DFT results

We ran v2-sregTM on Cs2YbCl4(100) surface [I4/mmm] (d_slab = 5.3 Å) (remark: 4f levels left out) and found that its computed Eg (direct) is 5.267 eV.
We ran r²SCAN on the (001) surface of NbFeGe [Pnma] (10.5 Å film) and found that its DOS near EF (about ±0.2 eV) is 0.601 states/eV per atom, its DOS spin polarization near EF is -12.51 % and its maximum site-projected spin moment is 2.898 μ_B.
When MgIrP(100) surface [Pnma] (d_slab = 12.7 Å) is calculated with r²SCAN, the E_vac − EF is 4.46 eV.
When P substituting for S in MgAg2TiS4 [I-4] (1 in 16) is calculated with HSE06, the energy of substitution is 2.54 eV.
When Ta4WCr(110) surface [P4/mmm] (d_slab = 6.7 Å) is calculated with SevenNet-l3i5 (machine-learned potential), the surface energy γ is 2.24 J m-2.
We ran HSE12s on CaGdLi2Pb2 [C2/m] and found that its computed band-gap energy is 0.00 eV.
When a sheet of HfZr2Se3Te3 [Cm] (2L) is calculated with r2SCAN+SOC, the DOS near EF (about ±0.2 eV) is 0.181 states/eV per atom.
When a La atom occupying a Pu lattice site (La_Pu) in PuNi2Si2 [I4/mmm] (1 in every 8 substituted) is calculated with PBEsol, the DOS near EF (about ±0.4 eV) is 1.639 states/eV per atom, the DOS spin polarization near EF is 6.93 %, the total magnetization of the cell is 5.087 μ_B and the maximum site-projected spin moment is 4.737 μ_B.
We ran PBEsol on In5GaAs4Sb2 [P3m1] and found that its computed energy gap between occupied and unoccupied states is 0.000 eV.
We ran r2SCAN+SOC on a neutral vacancy on the P sublattice (V_P) (6-fold site) in ZrRu6P4 [P-6m2] (33-atom cell, chemical potentials of the pure elements) (remark: doubtful: it includes the strain energy of another functional's geometry) and found that its E_f is 4.20 eV.
When a Zn atom occupying a Li lattice site (Zn_Li) in LiBaSb [P63/mmc] (1 in every 8 substituted) is calculated with rSCAN (remark: doubtful: the moment doesn't fit the electron count, so bands are partly filled on this k-mesh), the computed largest energy gap near the Fermi level is 0.512 eV and the computed energy gap between occupied and unoccupied states is 0.000 eV.
We ran r²SCAN on zircon-type LuCrO4(110) surface (d_slab = 9.9 Å) and found that its E_vac − EF is 5.15 eV.
We ran optB88-vdW on an Al atom occupying an Ir lattice site (Al_Ir) in A15 Cr3Ir (1 in every 8 substituted) and found that its DOS near EF (about ±0.4 eV) is 1.294 states/eV per atom.
When TaNbIrAl3 [P63mc] is calculated with PET-OMat-S (machine-learned potential), the polycrystalline transverse sound velocity is 3.131 km/s and the Debye temperature from elastic constants is 414.5 K.
When a Sn atom occupying a Mn lattice site (Sn_Mn) in MnCo2Al [Fm-3m] (1 in every 8 substituted) is calculated with PET-OMat-S (machine-learned potential), the energy of substitution is 0.91 eV.
When Ba2AuIn3Al4 [P-4m2] is calculated with vdW-DF3-opt1, the DOS near EF (about ±0.4 eV) is 0.369 states/eV per atom.
When a Ba atom occupying a Sr lattice site (Ba_Sr) (site 1 of 2) in Sr2CrN3 [P-1] (1 in every 12 substituted) is calculated with HSE06 (remark: doubtful: it includes the strain energy of another functional's geometry), the energy of substitution is 0.38 eV.
When Zn4SnPbGe2As8 [C2] is calculated with PBEsol, the formation energy from the elements is -0.09 eV per atom.
We ran HSE12s+SOC on NaAuSe2(010) surface [P21/c] (d_slab = 12.5 Å) and found that its computed band-gap energy is 0.67 eV.
When CoNi2Zn [I4/mmm] is calculated with PBEsol+SOC, the net spin moment is 0.58 Bohr magnetons per atom.
We ran OFR2 on AuCu4(110) surface [I4/mmm] (d_slab = 3.8 Å) and found that its E_vac − EF is 4.87 eV.
We ran PBEsol on Ba4SrCaO6 [C2/m] and found that its mean atomic volume is 18.8 Å³/atom.
When an I atom occupying a Te lattice site (I_Te) (3-fold site) in Sn2Ge2Se3Te [Pm] (1 in every 4 substituted) is calculated with HSE06, the computed largest energy gap near the Fermi level is 0.864 eV and the computed energy gap between occupied and unoccupied states is 0.000 eV.
We ran r²SCAN on ScGaAlInN4 [Pm] and found that its volumetric mass density is 5.031 g/cm^3, its average distance from each atom to its closest neighbor is 1.958 Å, its lattice parameter a is 5.422 Å, its unit-cell parameter b is 3.325 Å, its c is 5.722 Å and its conventional-cell β is 90.18 °.
When the (10-11) surface of Eu2O2S [P-3m1] (8.9 Å film) is calculated with HSE06 (remark: doubtful), the CBM depth below vacuum is 1.63 eV.
We ran r2SCAN+SOC on a neutral Sb vacancy in Pt2BiSb [P-6m2] (32-atom cell, from the pure elements) (remark: doubtful: it includes the strain energy of another functional's geometry) and found that its E_f is 1.67 eV.
When TiCuAu8 [C2/m] is calculated with MACE-MPA-0 (machine-learned potential), the polycrystalline transverse sound velocity is 1.267 km/s and the Debye temperature from elastic constants is 165.3 K.
We ran HSE06 on CaPtH4(100) surface [Immm] (d_slab = 11.6 Å) and found that its ionisation energy is 5.79 eV.
We ran HSE06 on a neutral In-on-Sc antisite (site 2 of 2) in Sc3In3Ga2N8 [C2/m] (48-atom cell, from the pure elements) (remark: doubtful: it includes the strain energy of another functional's geometry) and found that its E_f is 4.68 eV.
When a Cl atom occupying a N lattice site (Cl_N) in copper nitride [Pm-3m] (1 in every 8 substituted) is calculated with r2SCAN+rVV10, the energy of substitution is 0.15 eV.
We ran r2SCAN+SOC on Nb4AlC2P [P-6m2] and found that its formation energy from the elements is -0.76 eV per atom.
We ran BEEF-vdW on MnAl6Si2(10-10) surface [P-62m] (d_slab = 17.7 Å) (remark: doubtful: it includes the strain energy of another functional's geometry) and found that its surface energy γ is 1.06 J m-2.